Q: What does HISS give for an oxygen vacancy close to the interface between amorphous Al<sub>2</sub>O<sub>3</sub> and (-201) β-Ga<sub>2</sub>O<sub>3</sub> (0.7 Å from interface 2 on the amorphous Al<sub>2</sub>O<sub>3</sub> side) (remark: one site in one model; a lower structure may be missing; the same calculation in HSE06 missed its lab check)?
A: The (+2/0) trap energy level above the β-Ga<sub>2</sub>O<sub>3</sub> valence band (E<sub>T</sub> − E<sub>V</sub>) is 4.57 eV.

Q: What does HISS give for an O vacancy near the interface of amorphous SiO2 on β-Ga2O3(-201) (1.0 Å into the β-Ga2O3 from interface 1, at a site bonded to 3 Ga) (remark: one site in one model; a metastable level in HSE06; the same calculation in HSE06 missed its lab check)?
A: The (+2/+1) trap energy level above the β-Ga<sub>2</sub>O<sub>3</sub> valence band (E<sub>T</sub> − E<sub>V</sub>) is 3.29 eV and the (+1/0) trap energy level above the β-Ga<sub>2</sub>O<sub>3</sub> valence band (E<sub>T</sub> − E<sub>V</sub>) is 2.97 eV.